Calculated properties

compound	symmetry	case	theory	result
Cd5S2Se2Te	Cm	(010) surface, 4.3 Å film	HISS	theoretical direct band gap 3.228 eV
rhombohedral Cd1 O3 Pb1	R3̄	-	DFT-HSE06	theoretical direct band gap 1.255 eV; hole effective mass (harmonic mean over directions) 1.317 m0
monoclinic ordered CuIn₀.₅Ga₀.₅SeTe	C2	(100) slab, 14.7 Å film	HISS+SOC	theoretical direct band gap 1.880 eV
monoclinic Pb4 S5 Sn1	C2/m	(110) slab, 7.8 Å film	HISS+SOC	theoretical direct band gap 1.881 eV